DFT results

r2SCAN predicts that Si on Al's site next to a vacancy of N in wurtzite AlN in P63mc (net spin 0 μB at charge 0 and 1 μB at charge -1) (remark: such values missed their lab check) has an emission FWHM at 0 K for hole capture in charge state -1 of 0.53 eV.
r²SCAN molecular dynamics gives a recoil event initiated on the silicon sublattice of Si$_{3}$N$_{4}$ (silicon nitride) (β-Si$_{3}$N$_{4}$ lattice, 182 atoms, T = 0 K, primary knock-on atom with 4 bonds to N, launched about 3° from directly away from one bond partner, at 68° to the vector to a bonded neighbour and 87° to c, aimed to miss the N atom 4.8 Å ahead by 1.4 Å) a peak kinetic energy of the most energetic secondary recoil for a primary recoil of 18.8 eV of 4.5 eV and a peak kinetic energy of the most energetic secondary recoil for a primary recoil of 22.6 eV of 6.6 eV.